DFT results

Q: What does HSE06+D3 give for CsLiO (P4/nmm)?
A: The atomic volume is 16 Å³/atom.